First-principles data

a-SiO2-coated a-InGaZnO4, O vacancy with added 2 H (charge +4; 6.0 Å into the amorphous InGaZnO4 from the interface; nearest its centre are O at 2.0 Å, O at 2.2 Å and H at 2.3 Å) in a stack by PBEsol on HSE06 geometries (remark: atoms' shifts narrowly missed their lab check; one small model of the interface; includes a wider rearrangement of the stack; an unsure alignment; the passivant doesn't stay bonded at the defect) → initial-state contribution to the defect-induced O 1s binding-energy shift ΔEB of an individual atom 3.0 Å from the defect center (algebraically higher of 2 distinct shifts at that distance) 1.40 eV, initial-state Zn 2p XPS shift produced by the defect at a single atomic site 3.2 Å from its center 0.27 eV, initial-state Ga 2p XPS shift produced by the defect at a single atomic site 3.2 Å from its center 0.52 eV, initial-state Zn 2p XPS shift produced by the defect at a single atomic site 3.3 Å from its center 1.02 eV, initial-state In 3d XPS shift produced by the defect at a single atomic site 3.4 Å from its center 0.90 eV, initial-state In 3d XPS shift produced by the defect at a single atomic site 3.5 Å from its center 0.67 eV
a-Al2O3-coated a-SiO2, O vacancy with added 2 F (charge 0; 0.2 Å into the amorphous Al2O3 from the interface; nearest its centre are F at 0.9 Å, Si at 1.6 Å and F at 1.7 Å) in a stack by PBEsol on HSE06 geometries (remark: atoms' shifts narrowly missed their lab check; one small model of the interface) → initial-state O 1s XPS shift produced by the defect at a single atomic site 4.6 Å from its center -0.03 eV
amorphous ZrO2 on amorphous SiO2, O vacancy (charge +2; 0.3 Å into the amorphous ZrO2 from the interface; nearest its centre are O at 1.5 Å, Zr at 2.0 Å and Si at 2.1 Å) in a stack by PBEsol on HSE06 geometries (remark: atoms' shifts narrowly missed their lab check; one small model of the interface; includes a wider rearrangement of the stack; atoms move off their sites) → initial-state O 1s XPS shift produced by the defect at a single atomic site 2.9 Å from its center 0.56 eV, initial-state O 1s XPS shift produced by the defect at a single atomic site 3.0 Å from its center 0.34 eV, defect-induced initial-state O 1s binding-energy shift for one atom 3.2 Å from the defect center (lower-valued of 2 site types at that distance) 0.35 eV, initial-state contribution to the defect-induced O 1s binding-energy shift ΔEB of an individual atom 3.2 Å from the defect center (algebraically higher of 2 distinct shifts at that distance) 0.47 eV, initial-state Si 2p XPS shift produced by the defect at a single atomic site 3.2 Å from its center 1.80 eV, initial-state Zr 3d XPS shift produced by the defect at a single atomic site 3.4 Å from its center 0.26 eV
HfO2 (amorphous) on MoS2 (monolayer), Cl on S's site with added H (charge +1; spin moment 1 μB; 0.6 Å into the monolayer MoS2 from the interface; nearest its centre are Cl at 1.4 Å, H at 1.4 Å and O at 1.9 Å) in a stack by PBEsol on HSE06+D3(BJ) geometries (remark: atoms' shifts narrowly missed their lab check; one small model of the interface) → initial-state O 1s XPS shift produced by the defect at a single atomic site 4.3 Å from its center 0.30 eV, initial-state S 2p XPS shift produced by the defect at a single atomic site 4.3 Å from its center 0.00 eV, defect-induced initial-state O 1s binding-energy shift for one atom 4.4 Å from the defect center (lower-valued of 2 site types at that distance) 0.18 eV, initial-state contribution to the defect-induced O 1s binding-energy shift ΔEB of an individual atom 4.4 Å from the defect center (algebraically higher of 2 distinct shifts at that distance) 0.28 eV, initial-state S 2p XPS shift produced by the defect at a single atomic site 4.6 Å from its center -0.01 eV